## ScTiNi4Al2 (space group P4/mmm, No. 123), tungsten dopant on a titanium site, 1-in-4 replacement
DFT-r2SCAN results
density of electronic states g(E) within roughly 0.4 eV on either side of the Fermi level: 0.638 states/eV per atom

## Zr6C5O (space group C2/m, No. 12)
DFT-r2SCAN results
density of electronic states g(E) within roughly 0.4 eV on either side of the Fermi level: 0.210 states/eV per atom

## MgLaRhSi2 (space group F222, No. 22)
DFT-r2SCAN results
density of electronic states g(E) within roughly 0.4 eV on either side of the Fermi level: 0.461 states/eV per atom
shear modulus (VRH average): 62.98 GPa
Young's modulus (Voigt–Reuss–Hill average): 158.3 GPa
νH: 0.257
isotropic aggregate VP: 5.824 km/s
vt (polycrystal): 3.331 km/s

## HfAgZn14 (space group Amm2, No. 38), neutral silver antisite on the zinc site (next to 12 Zn), supercell size: 32 atoms
DFT-HSE06 results
density of electronic states g(E) within roughly 0.4 eV on either side of the Fermi level: 0.241 states/eV per atom

## In5GaS8 (space group I-4, No. 82), neutral indium self-interstitial, supercell size: 28 atoms
DFT-HSE06 results
density of electronic states g(E) within roughly 0.4 eV on either side of the Fermi level: 0.183 states/eV per atom

## Zr2FePd9 (space group P4/mmm), neutral Pd vacancy (site 2 of 4), 24-atom cell
DFT-PBEsol results
density of electronic states g(E) within roughly 0.4 eV on either side of the Fermi level: 0.495 states/eV per atom
spin polarization ratio near the Fermi energy: -38.96 %
total spin moment per cell: 8.672 μB
largest local magnetic moment (spin contribution): 3.451 μB

## TaNbC2 (space group P4/nmm, No. 129), hafnium dopant on a niobium site, 1-in-8 replacement
GAM results
density of electronic states g(E) within roughly 0.4 eV on either side of the Fermi level: 0.327 states/eV per atom

## L12 Fe3Ga (space group Pm-3m), Si substituting for Fe, 1 in 24
DFT-r2SCAN results
density of electronic states g(E) within roughly 0.4 eV on either side of the Fermi level: 0.495 states/eV per atom
spin polarization ratio near the Fermi energy: -29.99 %
total spin moment per cell: 56.43 μB
largest local magnetic moment (spin contribution): 2.692 μB